First-principles data

Formula, Case, Method, Remark, Result
SiI_ads + H_ads → HI_ads + Si_ads on silicon-terminated IrSi(011) (lattice constants b < a < c), -, harmonic transition-state theory on rev-vdW-DF2, "this method missed its lab check on barriers; an adsorbate has partly split; no saddle, and the path may rise further", log10 of the forward reaction rate per site in s⁻¹ at unit coverages and 200 °C 1.0; log10 of the forward reaction rate per site in s⁻¹ at unit coverages and 300 °C 3.1; log10 of the forward reaction rate per site in s⁻¹ at unit coverages and 400 °C 4.6
α-cristobalite SiO2(101) with 4.9 single silanols per nm², "band of the O-H stretch of OH bonded to Si (one mode per cell) at the reacting site after the step O-H* + MoOCl4 → O-MoOCl3* + HCl, 1.6 nm² cell", rev-vdW-DF2, such values missed their lab check in r2SCAN+rVV10; the product may have lower forms, harmonic frequency 3677 cm⁻¹
aqueous [La(SO4)(H2O)7]⁺, "capped square antiprismatic, singlet, ligand bound by 2 sulfuryl O; ligand, in any protonation state: sulfate", ωB97M-V/SMD//B3LYP-D4 with no outer waters, -, E(HOMO) -10.013 eV; lowest virtual orbital energy εL (possibly a diffuse state) 0.305 eV; solvation free energy (continuum model) -621.4 kJ mol⁻¹; dipole moment about the center of mass 28.06 D
one molecule of CO2 on a suspended single-layer h-BN nanosheet with a V6 pore (one hexagon removed) whose 6 edge atoms are each decorated with one H, chemisorbed, HSE06-D3(BJ) on r²SCAN+rVV10 geometries, "bonds of the sheet break open; the molecule pulls one of the sheet's atoms from its place; one such state, which may not be the lowest", calculated zone-center energy gap in a periodic sheet of 72 atoms 5.45 eV
L12 YIn3, -, LAK, not checked against measurements, ρ₀λ product (constant mean free path approximation) 11.7 ×10⁻¹⁶ Ω m²
non-crystalline Ga-Zn oxide of metal composition Ga:Zn = 5:1, "Ga atom (neighbours O at 1.83, 1.84 and 1.85 Å; H at 1.86 Å; nearest metal Ga at 2.92 Å; 1.81 Å from the defect) at an O vacancy holding one H (charge 0; as H on metal; the missing O was bonded to 3 Ga; nearest metals Ga at 1.8 Å, Ga at 1.9 Å, Ga at 2.3 Å, Ga at 2.9 Å and Ga at 3.3 Å)", LAK on r²SCAN geometries, a learned potential made the glass; this form is never the stable one in HSE06, s-channel spin population in the atom's projector augmented-wave sphere 0.030 electrons; p-projected spin density integrated over the atomic PAW sphere 0.051 electrons; net spin of d character in the atom's projector augmented-wave sphere 0.017 electrons
the gas-phase reaction CH3CHCHC(CH3)O → CH3CHCHCO + CH3, -, ωB97M-V//PBE0-D3(BJ), -, enthalpy of reaction at 298 K 353.0 kJ mol⁻¹
isolated neutral Mo–Hf diatomic system, "spin-polarized (unrestricted), lowest state found", scalar-relativistic Hartree-Fock, unlike r2SCAN's, net number of unpaired electrons at 0.35 Å 4; net number of unpaired electrons at 1.5 Å 2; net number of unpaired electrons at 1.8 Å 4; net number of unpaired electrons at 2 Å 4; net number of unpaired electrons at 2.2 Å 4